DFT (r2SCAN) run on monoclinic Sc4GeTe4(0 0 1) (C2/m, #12) finished: surface formation energy = 0.27 J/m^2
DFT (r2SCAN) run on orthorhombic CePtZn(1 0 1) (Pnma, #62) finished: surface formation energy = 1.10 J/m^2
DFT (r2SCAN) run on tetragonal FePd7(1 1 6) (I4/mmm, #139) finished: surface formation energy = 1.72 J/m^2
DFT (r2SCAN) run on Zr4FePt (I422), (301) surface finished: surface formation energy = 1.90 J/m^2
DFT (r2SCAN) run on defect chalcopyrite zinc indium selenide(1 0 1) (remark: may be polar) finished: surface formation energy = 0.45 J/m^2
DFT (r2SCAN) run on monoclinic Pd4Cu3(1 1 1) (C2/m, #12) finished: surface formation energy = 1.72 J/m^2
DFT (r2SCAN) run on monoclinic Cu2ZnGeSeS3(1 0 0) (Cm, #8) (remark: may be polar) finished: surface formation energy = 0.55 J/m^2
DFT (r2SCAN) run on orthorhombic Nd5AsSe4(1 0 5) (Immm, #71) finished: surface formation energy = 0.59 J/m^2
r2SCAN+rVV10 run on Mg4ZnS5 (R3m), (11-20) surface finished: surface formation energy = 0.73 J/m^2
r2SCAN+rVV10 run on BaNiO3-type barium titanium selenide(21-31) finished: surface formation energy = 0.47 J/m^2
DFT (r2SCAN) run on triclinic Ag3Mo3O9(AsO4) (P-1, #2), (0 0 1)-oriented surface finished: surface formation energy = 0.34 J/m^2
DFT (r2SCAN) run on tetragonal Zr10NiSnSb4(1 0 1) (I422, #97), spin-unpolarized finished: surface formation energy = 1.50 J/m^2
DFT (r2SCAN) run on tetragonal VRh4Pt4(3 0 1) (I4/mmm, #139) finished: surface formation energy = 2.14 J/m^2
DFT (r2SCAN) run on tetragonal Sr2NiTaO6(0 0 1) (I4/m, #87) finished: surface formation energy = 1.22 J/m^2
DFT (r2SCAN) run on orthorhombic MgAl2GeN4(2 1 0) (Pmn21, #31) finished: surface formation energy = 2.15 J/m^2
DFT (r2SCAN) run on tetragonal BeAl2Te4(1 0 2) (I-4, #82) finished: surface formation energy = 0.47 J/m^2
DFT (r2SCAN) run on rhombohedral CoSnF6(01-12) (R-3, #148) finished: surface formation energy = 0.44 J/m^2
DFT (r2SCAN) run on tetragonal ZrTi2Sb(1 0 2) (P42/mmc, #131) finished: surface formation energy = 1.40 J/m^2
DFT (r2SCAN) run on Co (Fm-3m), (110) surface finished: surface formation energy = 2.75 J/m^2 [experiment: Co (Fm-3m): mean surface energy = 2.282 J/m² (high temperature, near melting point)]
DFT (r2SCAN) run on AgCuAl2Te4 (I-4), (132) surface finished: surface formation energy = 0.47 J/m^2
DFT (PBEsol) run on tetragonal MgTiIn2(1 1 1) (P4/mmm, #123) finished: surface formation energy = 0.96 J/m^2
DFT (r2SCAN) run on Sc2InC MAX phase(0001) finished: surface formation energy = 1.35 J/m^2
DFT (r2SCAN) run on monoclinic TiW3P4(1 0 -1) (Pm, #6) finished: surface formation energy = 1.55 J/m^2
r2SCAN+rVV10 run on rhombohedral Sb2TeBr(0001) (R-3m, #166) finished: surface formation energy = 0.14 J/m^2
DFT (r2SCAN) run on rhombohedral ordered Hg0.2Cd0.8S(11-20) (R3m, #160) finished: surface formation energy = 0.42 J/m^2
DFT (r2SCAN) run on A15 Mo3Ga(2 1 0) finished: surface formation energy = 2.89 J/m^2
DFT (r2SCAN) run on rhombohedral Hf3Ti2Al3(10-17) (R-3m, #166) finished: surface formation energy = 2.06 J/m^2
DFT (r2SCAN) run on rhombohedral Hf5Al2C3(0001) (R-3m, #166) finished: surface formation energy = 2.07 J/m^2
DFT (r2SCAN) run on orthorhombic HfMoAl(1 1 1) (Amm2, #38) finished: surface formation energy = 2.32 J/m^2
DFT (r2SCAN) run on rhombohedral CdAlSbTe(11-20) (R3m, #160) finished: surface formation energy = 0.41 J/m^2
r2SCAN+rVV10 run on rhombohedral AuBi3(10-17) (R-3m, #166) finished: surface formation energy = 0.57 J/m^2
DFT (r2SCAN) run on ErFe6Ge6 (P6/mmm), (0001) surface finished: surface formation energy = 1.43 J/m^2